Simulation summary

At the r2SCAN+rVV10 level, the reaction O-H* + Hf(NMe2)4 → O-Hf(NMe2)3* + HNMe2 (Hf(NMe2)4 = tetrakis(dimethylamido)hafnium) at a full inhibitor layer of acetic acid (bound by AcOH + OH* → C2H3O2* + H2O; 3.4 per nm²) on amorphous SiO2 with 4.1 OH per nm² (1.45 nm² cell) (remark: not checked against measurements; one patch of a glass that a learned potential made; the slab has a lower form) shows a reaction energy to the adsorbed products, relative to the separated reactants of -1.34 eV and a reaction energy from the separated reactants to the separated products of -1.09 eV.

At the r2SCAN level, an In atom (bonded to 6 O; 3.97 Å from the defect) at an O vacancy (charge 0; the missing O was bonded to 1 In, 1 Ga and 2 Zn; nearest metals Zn at 1.7 Å, Zn at 1.7 Å, Ga at 1.7 Å, In at 2.4 Å and In at 3.4 Å) in non-crystalline InGaZnO₄ formed by cooling at 270 kelvin per picosecond (remark: not checked against measurements; a learned potential made the glass; includes a lasting rearrangement of the glass; with the core hole its sign may differ) shows an initial-state chemical shift of the In 1s binding energy from its mean in the defect-free film of 0.15 eV and an In 1s BE shift (initial state only, same atom, defective minus pristine) of 0.01 eV.

According to harmonic transition-state theory on r2SCAN+rVV10//rev-vdW-DF2, *SiHN(C(CH₃)(NCH₃))(CH₃) → *SiN(C(CH₃)(NCH₃))(CH₃) + *H over Ir(111) (remark: the same calculation in rev-vdW-DF2 missed its lab check on barriers) has a log10 of the forward rate constant in s⁻¹ at 200 °C of 4.9, a log10 of the forward rate constant in s⁻¹ at 300 °C of 6.3, a log10 of the forward rate constant in s⁻¹ at 400 °C of 7.2 and a lg(k_rev/s⁻¹) at 300 °C, site-normalised, unit coverages of 5.4.

At the HSE06 on r2SCAN+rVV10 geometries level, a free-standing (010) film of 6 cation layers cut from polar orthorhombic (Pca21) ZrO2 (polar axis c, with 1 HF taken up on each face per 27 Å² cell) (remark: not checked against measurements; sensitive to the arrangement of H; the k-mesh can miss a band edge) shows an ionisation energy (mean of both faces) of 8.98 eV, an EA (average of both surfaces) of 3.44 eV and a calculated bandgap (counting any surface states) of 5.5 eV.